DFT results

With PBEsol, we obtain for diffusion of the pair of substitutional As and a vacancy on Si sites along the (110) twin boundary in MnP-type NiSi (remark: not checked against measurements) an energy change on moving the defect from bulk NiSi to the boundary (negative if energetically favourable) of -0.79 eV.